| formula | space group | case | theory | remark | result | expt. |
|---|---|---|---|---|---|---|
| orthorhombic HfWO5 | #26 | - | DFT-PBEsol | doubtful | electron effective mass 0.96 m0 | - |
| orthorhombic ordered Cd0.5Zn0.5Te | #26 | - | DFT-PBE | - | calculated smallest direct gap 0.756 eV | - |
| α-cristobalite GeO2 | P41212 | - | HSEsol | - | calculated smallest direct gap 5.259 eV | GeO2 (rutile, P42/mnm): band gap 4.68 eV |
| WC-type NbN | - | +2% uniaxial strain along [0001] | LDA+SOC | - | calculated Eg 0.00 eV | unstrained NbN (δ, cubic, Fm-3m): band gap 0 eV (a metal, no gap) |
| orthorhombic FePtAuNi | #47 | at 8 GPa | DFT-PBE | - | unit cell dimension a 3.653 Å; cell parameter along the b axis 3.803 Å; unit cell dimension c 3.935 Å; crystal density 15.39 g/cm^3; mean nearest-neighbour distance 2.636 Å; shortest center-to-vertex distance in the Ni coordination polyhedron 2.636 Å | - |
| orthorhombic In2O3 | #62 | - | HSE06@PBE | - | calculated smallest direct gap 1.550 eV | In2O3 (Ia-3): optical gap 3.75 eV (direct, undoped) |
| hexagonal WC2 | #180 | - | DFT-PBE | - | frequency of the lowest Γ-point optical mode (negative values denote imaginary frequencies) -438.0 cm⁻¹ | - |
| wurtzite BeTe | - | -1.5% biaxial strain in the (0001) plane | DFT-PBEsol | - | ε(0) 8.4 | - |
| half-Heusler TiCoSb | #216 | at 4 GPa | DFT-r2SCAN | - | frequency of the lowest Γ-point optical mode (negative values denote imaginary frequencies) 247.0 cm⁻¹ | - |
| BaSrCa2Ti4O12 | I4/mmm | +2% biaxial strain in the (001) plane | rigid-ion Morse (force field) | - | volume per atom 12.2 A^3/atom | - |
| Si2N2O | Cmc21 | -4.5% biaxial strain in the (010) plane, other dimensions held | PBE0@PBE | - | calculated smallest direct gap 8.199 eV | - |
| rhombohedral Ti7NbC4 | #160 | -1.2% biaxial strain in the (10-10) plane | DFT-PBE | - | unit cell dimension c 14.77 Å; crystal density 4.947 g/cm^3; mean nearest-neighbour distance 2.100 Å; shortest center-to-vertex distance in the Ti coordination polyhedron 2.087 Å; d_max from Ti to its first coordination shell 2.118 Å; strain along the (10-10) plane normal 0.969 % | - |
| rhombohedral ordered Zr0.5Ti0.5N | #166 | - | DFT (LDA) | - | ΔHf -2.14 eV/atom | - |
| cubic HgF2 | #225 | - | DFT-PBE | doubtful | ε(0) 13.4 | - |
| orthorhombic In2Al2PBi3 | #25 | - | DFT-PBEsol | - | frequency of the lowest Γ-point optical mode (negative values denote imaginary frequencies) 24.86 cm⁻¹ | - |
| cotunnite-type CaH2 | - | - | PBE+D3(BJ) | - | calculated Eg 2.98 eV | - |
| trigonal NbMoS4 | #164 | -1.6% biaxial strain in the (0001) plane | PBE+D3(BJ) | - | volume per atom 17.5 A^3/atom | - |
| Zn3SeTe2 | P3m1 | - | PBE+D3 | - | volume per atom 26.8 A^3/atom | - |
| tetragonal CoAgAl2 | #123 | no spin | DFT (LDA) | - | DOS near EF (about ±0.4 eV) 0.475 states/eV per atom; ΔE vs. the FM-initialized calculation 4.31 meV per Co atom | - |
| cassiterite (SnO2) | - | +1.6% biaxial strain in the (001) plane, other dimensions held | DFT-r2SCAN | - | electron effective mass 0.20 m0 | unstrained SnO2 (P42/mnm): electron mass 0.3 m_e (density-of-states) |
| rhombohedral BaFe2NbO6 | #146 | - | SevenNet-0 (machine-learned potential) | - | volume per atom 13.4 A^3/atom | - |
| HfSe2 | - | 2D slab, -0.8% biaxial strain in its plane | DFT-PBE | without LO-TO splitting | highest optical phonon frequency at Γ 225 cm⁻¹ | - |
| monoclinic K2O6IBr | #8 | - | DFT-PBEsol | - | frequency of the lowest Γ-point optical mode (negative values denote imaginary frequencies) 56.16 cm⁻¹; mean electronic dielectric constant ε∞ 3.639; directionally averaged long-wavelength refractive index 1.908 | - |
| rhombohedral ScCu3Se3 | #148 | +3% biaxial strain in the (0001) plane | DFT-r2SCAN | - | unit cell dimension a 7.022 Å; unit cell dimension c 18.96 Å; crystal density 5.813 g/cm^3; mean nearest-neighbour distance 2.467 Å; shortest center-to-vertex distance in the Sc coordination polyhedron 2.756 Å; d_max from Sc to its first coordination shell 2.774 Å | unstrained ScCu3Se3 (trigonal, Cu2Gd2/3Se2 type): density 6.34 g/cm³ (X-ray) |